According to HSE06 ΔSCF on r2SCAN+rVV10 geometries, a Cl atom (bonded to Si of the surface) of reacted SiCl4 (split into Cl3Si (on N and Si) and Cl (on Si)) on bare β-Si3N4(0001) (coverage 0.67 per nm²) (remark: its lab check passed, but had no case like this; the surface is metastable, as it has a lower form; other products may be lower) has a Cl 2p3/2 core ionization energy (relative to the vacuum level of the surface with no adsorbate, calibrated using one experimental peak) of 204.94 eV.